Computed values

With DD-PBE0 on HSE06 geometries, we obtain for substitutional Re on the Ga site in wurtzite GaN (P6₃mc) (charge +1, spin 1/2, about Cs symmetry, nucleus: Ga with 4 N at 1.93 to 1.97 Å, 3.15 Å from the atom with the most spin) (remark: the sign means little, as η is near 1) a quadrupole coupling eQVzz/h of ⁶⁹Ga of 9.51 MHz. Calculations on a pair made of substitutional C on the O site and substitutional Be on the Ga site in beta-Ga₂O₃ (charge 0, spin 1/2, on the Ga site with 4 O at a mean 1.84 Å and the O site with 3 Ga at a mean 1.87 Å, about C1 symmetry, nucleus: Ga with 4 O at 1.83 to 1.87 Å, 4.75 Å from the atom with the most spin) with DD-PBE0 on HSE06 geometries (remark: this charge is never the stable one) yield a quadrupole coupling eQVzz/h of ⁶⁹Ga of 19.6 MHz and a net spin on the atom (in its Voronoi cell) of 0.002 electrons. Calculations on Ga on In's site next to Mg on In's site in bixbyite In2O3 (Ia-3) (charge 0, spin 1/2, on the In site with 6 O at a mean 2.18 Å and the In site with 6 O at a mean 2.19 Å, about C1 symmetry, nucleus: Ga with 6 O at 2.00 to 2.15 Å, part of the defect, 2.15 Å from the atom with the most spin) with PBEsol on HSE06 geometries (remark: a lower, rearranged state exists) yield a quadrupole coupling eQVzz/h of ⁶⁹Ga of 12.7 MHz and a net spin on the atom (in its Voronoi cell) of -0.006 electrons. With HSE, we obtain for Ga on Zn's site next to N on O's site in wurtzite ZnO (P63mc) (charge +1, spin 1/2, about Cs symmetry, nucleus: Ga with 3 O at 1.87 to 1.88 Å and 1 N at 1.89 Å, part of the defect, 1.89 Å from the atom with the most spin) a quadrupole coupling eQVzz/h of ⁶⁹Ga of -17.2 MHz, a field-gradient asymmetry η of 0.42, a net spin on the atom (in its Voronoi cell) of -0.002 electrons, a net s spin on the atom (in its PAW sphere) of -0.006 electrons, a net p spin on the atom (in its PAW sphere) of -0.008 electrons and a net d spin on the atom (in its PAW sphere) of 0.008 electrons. With DD-PBE0 on HSE06 geometries, we obtain for a pair made of substitutional Ge on the Si site and substitutional Ga on the Si site in alpha-quartz SiO₂ (charge 0, spin 1/2, about C1 symmetry, nucleus: Ga with 4 O at 1.75 to 2.01 Å, part of the defect, 2.01 Å from the atom with the most spin) (remark: HSE06, which gave the structure, may spread the hole too far) a quadrupole coupling eQVzz/h of ⁶⁹Ga of 70.5 MHz and a net spin on the atom (in its Voronoi cell) of -0.006 electrons. Calculations on substitutional W on the In site in InGaZnO₄ (P2/m) (Ga and Zn ordered in rows, charge +2, spin 1/2, on the In site with 6 O at a mean 2.19 Å, about Ci symmetry, nucleus: Ga with 5 O at 1.86 to 2.11 Å, 3.64 Å from the atom with the most spin, mean of 2 alike) with DD-PBE0 on HSE06 geometries (remark: sensitive to the k-mesh) yield a quadrupole coupling eQVzz/h of ⁶⁹Ga of 21.9 MHz and a net spin on the atom (in its Voronoi cell) of 0.003 electrons. Calculations on Ga on Al's site next to Ge on Al's site in α-Al2O3 (R-3c) (charge 0, spin 1/2, about C3 symmetry, nucleus: Ga with 6 O at 1.90 to 2.05 Å, part of the defect, 2.79 Å from the atom with the most spin) with DD-PBE0 on HSE06 geometries (remark: this charge is never the stable one) yield a quadrupole coupling eQVzz/h of ⁶⁹Ga of 12.0 MHz and a net spin on the atom (in its Voronoi cell) of -0.002 electrons.